Simulation summary

formula, symmetry, theory, Debye temperature derived from elastic moduli [K]
Cs4I3F, Pm-3m, GGA-PBEsol, 103.2
KNa4Br5, R-3m, GGA-PBEsol, 203.8